DFT results

crystal; space group; method; result
Ca2Ga2GeO7; P2_1; the study of doping limits (r2SCAN, against HSE06's band edges); n-type pinning energy below the CBM 1.20 eV
Al4SnBi2Te; I-42m; the study of doping limits (r2SCAN+rVV10, against HSE06's band edges); "n-type pinning energy below the CBM 0.372 eV; E_pin(p-type) − E_VBM 0.52 eV"
Ag2GeS3; Cmc2_1; the study of doping limits (r2SCAN+rVV10, against HSE06's band edges); "n-type pinning energy below the CBM 0.33 eV; E_pin(p-type) − E_VBM -0.22 eV"
ZnBe2S3; Fdd2; the study of doping limits (r2SCAN+rVV10, against HSE06's band edges); "n-type pinning energy below the CBM 0.66 eV; E_pin(p-type) − E_VBM -0.32 eV"
As2Se3; C2/m; the study of doping limits (r2SCAN+rVV10, against HSE06's band edges); "n-type pinning energy below the CBM 0.286 eV; E_pin(p-type) − E_VBM -0.17 eV"
KTbGeS4; P2_1; the study of doping limits (r2SCAN, against HSE06's band edges); n-type pinning energy below the CBM 0.98 eV
Cu2CdSiS4; Pmn2_1; the study of doping limits (r2SCAN, against HSE06's band edges); "n-type pinning energy below the CBM 0.96 eV; E_pin(p-type) − E_VBM 0.13 eV"
Rb2Zn3GeP4; C222; the study of doping limits (r2SCAN+rVV10, against HSE06's band edges); "n-type pinning energy below the CBM 0.12 eV; E_pin(p-type) − E_VBM -0.01 eV"